First-principles data

amorphous In-Zn oxide (In:Zn = 1:1), random atom, defect-free; LAK ΔSCF on r2SCAN geometries (remark: not checked against measurements; a learned potential made the glass); site-averaged O 1s CLS in 4-fold indium coordination (4 sites, site BE minus mean O BE in the defect-free film): -0.14 eV; mean O 1s binding-energy shift of the 4 sites coordinated by 1 In and 3 Zn, referenced to the mean for O in the defect-free film: -0.06 eV; site-averaged Zn 2p CLS (8 sites, site BE minus mean Zn BE in the defect-free film): 0.06 eV; Zn 2p core-level binding energy shift relative to the Zn average in the defect-free film (minimum over 8 sites): -0.32 eV; Zn 2p core-level binding energy shift relative to the Zn average in the defect-free film (maximum over 8 sites): 0.33 eV; 1-sigma scatter of the zinc 2p core-electron binding energy shift (ΔCEBE) across 8 sites: 0.23 eV
clean RuAl(110) slab, O atom (bonded to C, and to Ru of the surface; one of 2 alike) of intact adsorbed CO2, areal coverage of 1.00 per square nanometer; RPBE ΔSCF on r2SCAN+rVV10 geometries (remark: not checked against measurements); ΔEB(O 1s) relative to C-bonded O in CO2 gas with the surface's pre-adsorption work function added: -5.92 eV
GeO2 layer on the (001) surface of germanium, O atom (bonded to 2 Ge at 1.79 to 1.80 Å with an angle of 135°; 0.8 Å into the Ge from the interface) in a stack; r2SCAN ΔSCF on HSE06 geometries (remark: atoms' shifts narrowly missed their lab check; one small model of the interface; includes this model's interface dipole); O 1s binding energy shift relative to the average inside the amorphous GeO2: -1.12 eV
amorphous In-Ga oxide (In:Ga = 1:1), O atom (neighbours Ga at 1.93 Å (which has 4 O), In at 2.08 Å (5 O), In at 2.22 Å (6 O), In at 2.32 Å (6 O); 2.05 Å from the defect) at an O vacancy (charge +2; the missing O was bonded to 4 In; nearest metals In at 2.1 Å, In at 2.2 Å, In at 2.5 Å, In at 2.7 Å and Ga at 3.7 Å); r2SCAN ΔSCF (remark: not checked against measurements; a learned potential made the glass; without the cell's charged background, about 0.2 eV higher per unit of positive charge); O 1s chemical shift in binding energy, referenced to the average of all O sites in the defect-free film: 0.52 eV